Computed values

ZrTiNi2Ge2 (R3m, no. 160), (11-20) surface plane, 8.1 Å thin film by r²SCAN+rVV10 -> VBM depth below vacuum 4.08 eV
SrScIn (P4/nmm, no. 129) by r2SCAN -> D(E) averaged from about 0.2 eV below to about 0.2 eV above EF 0.383 states/eV per atom
AlVO4 (F-43m, no. 216) by revTPSS -> calculated largest spacing between adjacent energy levels near the Fermi level 3.538 eV, calculated gap between the highest occupied and lowest unoccupied levels 3.538 eV
InCuGa2O4 (P-6m2, no. 187), (11-20) surface plane, 7.5 Å thin film by PBEsol -> nearest-neighbor distance averaged over all atoms 1.923 Å, slab thickness d between the centres of the outermost atoms 6.179 Å, shortest interatomic distance 1.822 Å